Computed values

We ran rev-vdW-DF2 on the neutral Al$_\text{i}$ defect in Ga$_{5}$AlSb$_{6}$ (space group Pm) (supercell of 24 atoms) and found that its calculated largest gap near E$_{F}$ is 0.282 eV and its calculated electronic gap between occupied and empty levels is 0.000 eV.